First-principles data

Calculations on MgPt2In (space group P4/mmm) with PBEsol yield a density of states within about 0.2 eV of the Fermi level of 0.269 states/eV per atom, an elastic constant C11 of 157.6 GPa, an elastic constant C12 of 165.9 GPa, an elastic constant C13 of 111.6 GPa, an elastic constant C33 of 260.0 GPa and an elastic constant C44 of 71.16 GPa. Calculations on AgLaRu2Ge2 (space group P4mm, tetragonal) with r2SCAN+rVV10 yield a computed band gap of 0.00 eV. With PET-OMat-S+D3(BJ) (machine-learned potential), we obtain for NaCaBi (space group F-43m, cubic) a bulk modulus of 25 GPa. With MACE-MPA-0 (machine-learned potential), we obtain for Hf4NiZn (space group Cmmm, orthorhombic) a volume of 18.9 Å³ per atom.